rev-vdW-DF2//r2SCAN+rVV10 run on pristine α-quartz SiO2(0001) reconstructed to close the surface with siloxane bridges, reaction ZrCp(NMe2)3 → Zr(C5H5)(NMe2)2* + NMe2* (dissociative adsorption), lateral cell size 1.44 nm² (remark: not checked against measurements) finished: adsorption energy before reaction (negative if bound) = -0.62 eV
HSE06-D3(BJ)//r2SCAN+rVV10 run on β-Si3N4(0001) surface with 6.0 OH groups and 6.0 NH groups per nm², etch step (*N)2(*NH)Si(OH) + H2O(g) → (*N)(*NH)Si(OH)2 + *NH (H2O breaking the Si-N back bond (to *N), with a neighbouring group of the surface as the proton's relay), 1.50 nm² slab model (remark: not checked against measurements; the surface is metastable, as it has a lower form) finished: adsorption energy before reaction (negative if bound) = -0.58 eV, reaction energy (from the separated reactants to the product) = 0.77 eV, reaction energy (from the separated reactants to the product, at the best site found) = 0.11 eV
HSE06-D3(BJ)//r2SCAN+rVV10 with a CCSD(T) cluster correction run on H-covered Ge(111) with one adatom bound to each topmost Ge, etch step (*Ge)GeH3 + HCl(g) → *GeH + GeH3Cl(g) (HCl breaking the last Ge-Ge back bond), 1.25 nm² slab model (remark: not checked against measurements) finished: adsorption energy before reaction (negative if bound) = -0.14 eV, reaction energy (from the separated reactants to the separated products) = 0.05 eV, reaction energy (from the separated reactants to the adsorbed products, before desorption) = -0.22 eV, desorption energy of the gaseous product = 0.26 eV